DFT results

According to r2SCAN meta-GGA, InGaTe (P3m1) (+2% uniaxial strain along [0001]) (remark: without LO-TO splitting) has a highest zone-center phonon frequency of 136 cm⁻¹.
According to HSE06 hybrid DFT, CaAu₂AgZn₂ (P3̄m1) has a calculated band gap of 0.0 eV.
According to AM05, YVIr₂Al (I4̄m2) has a calculated band gap of 0.0 eV.
According to HSE06 hybrid DFT, WN₂ (P6̄m2) ((101̄0) in-plane biaxial strain of +1.2%) has a calculated smallest direct gap of 1.867 eV.
According to DFT (PBEsol), Y₃LiAl₂ (P4/mmm) has an elastic constant C44 of 48.28 GPa, a Poisson's ratio (Hill average) of 0.235, a longitudinal speed of sound in a polycrystal of 4.822 km/s, a transverse speed of sound in a polycrystal of 2.838 km/s and an elastic Debye temperature of 327.3 K.
At the HSE06 hybrid DFT level, WRu (Pmma) shows a density of states within about 0.2 eV of the Fermi level of 0.754 states/eV per atom and a mean Fermi velocity of 4.609 10⁵ m/s.
According to r2SCAN meta-GGA, Cu₂InAlS₄ (I4̄2m) has a volume of 20 Å³ per atom.
At the MACE-MPA-0 (machine-learned potential) level, Ag₃Mg₂BiO₆ (C2/m) (remark: without LO-TO splitting) shows a highest zone-center phonon frequency of 559 cm⁻¹.